Sn3TaS2Se6 (P3m1), at 1.5 gigapascals | rev-vdW-DF2 | near-Fermi-level density of states (DOS, window half-width ≈ 0.4 eV): 0.236 states/eV per atom
Fe5IrSi2 (P-4m2) | SevenNet-l3i5 (machine-learned potential) | minimum optical phonon frequency ω_min at the Γ point (imaginary modes negative): 79.38 cm⁻¹
CdNaF3 (Pm-3m) | PBEsol+D3(BJ) | minimum optical phonon frequency ω_min at the Γ point (imaginary modes negative): -127.2 cm⁻¹ | energy at which optical absorption first reaches 10 per micrometre: 4.815 eV | reflectance at 589 nm: 4.005 % | optical constant n at 589 nm: 1.500 | k (589 nm): 0.000 | optical constant n at 193 nm: 1.493
KCN (R3m), at 10 gigapascals | DFT-r2SCAN | computed smallest direct gap: 6.070 eV